Simulation summary

r²SCAN+rVV10 predicts that silicon aluminum oxide glass (Al/(Si+Al) = 0.13) (remark: a learned potential made the glass; the cells have voids) has an average BEC of Al of 2.62 e, an average BEC of O of -1.61 e and an average BEC of Si of 3.18 e. r²SCAN+rVV10 predicts that Ge–Se–S glass (10 at.% Ge, 57 at.% Se and 33 at.% S) (remark: a learned potential made the glass; this method failed its lab check; its conductivities tend to be low) has a κAF at 300 K of 0.127 W/m-K and a thermal diffusivity α at 300 K of 0.0976 mm²/s.